First-principles data

Au1 Cl6 Cs1 Si2 (210) surface in Pa-3, No. 205
functional: r²SCAN
surface energy: 0.09 J/m²